First-principles data

compound, space group, case, method, remark, result
NaNiSe2, C2/c, -, PBE, -, mean atomic volume 22.3 Å³/atom
GaAl₂AsSb₂, P3m1, -, LDA, doubtful: it includes the strain energy of another functional's geometry, enthalpy of formation -0.20 eV atom⁻¹
manganese iron indium oxide MnFeIn₄O₈, F4̄3m, -, PBEsol, not the ground state, density 6.386 g/cm^3; average distance from each atom to its closest neighbor 2.084 angstrom; length of lattice vector a 8.988 angstrom; average distance from Fe to its 4 nearest neighbors 2.028 angstrom; average distance from Mn to its 4 nearest neighbors 2.065 angstrom
MgSiO₃, C2/m, "(100) surface, thickness t = 15.5 Å", PET-OMat-S+D3(BJ) (machine-learned potential), -, surface formation energy 1.29 J m⁻²
vanadium sulfide VS₂, P3̄m1, "sheet, 3L", LDA, -, density of states N(E) averaged over approximately E_F ± 0.2 eV 0.632 states/eV per atom
TiNbCN, R3m, -, vdW-DF-C09, -, density of states N(E) averaged over approximately E_F ± 0.2 eV 0.348 states/eV per atom
vanadium tantalum niobium carbide VTaNbC₃, Imm2, "(010) surface, thickness t = 4.4 Å", PBE, -, density of states N(E) averaged over approximately E_F ± 0.2 eV 0.451 states/eV per atom
titanium selenide TiSe₂, -, "antimony incorporated on the titanium sublattice in a sheet, biaxial strain ε_∥ = +3%, Sb doping level 8.33%", PBEsol, -, thickness excluding van der Waals radii 3.078 angstrom; mean dopant–neighbour distance over the 6 closest atoms 2.731 angstrom; change in the in-plane area per atom 0.000 %
titanium niobium molybdenum silicide TiNbMoSi₆, P2, "neutral molybdenum-on-titanium antisite, 36-atom simulation cell, with respect to the elemental phases", PET-OMat-S (machine-learned potential), -, formation energy E_f 0.35 eV
HfZr, P-6m2, "(11-20) surface, 9.7 Å film", PET-OMat-S (machine-learned potential), -, surface formation energy 1.75 J m⁻²
scandium aluminum nitride ScAlN₂, P4/mmm, "(110) surface, thickness t = 15.0 Å", r2SCAN, -, average distance from each atom to its closest neighbor 2.097 angstrom; distance between the top and bottom atomic planes of the slab 13.02 angstrom; shortest interatomic distance 1.973 angstrom
scandium indium gallium oxide ScInGa₂O₆, R3, -, PBEsol, -, conduction-band effective mass 0.29 m_0